Calculations on N on the O site in GaScCu2O4 in P-3m1, No. 164 (Wyckoff position 2d (1/3, 2/3, 0.42)) with DD-RSH-CAM (remark: further charges may be stable) yield a transition level above valence band (0/-1) of 1.79 eV and a transition level below conduction band (0/-1) of 1.48 eV.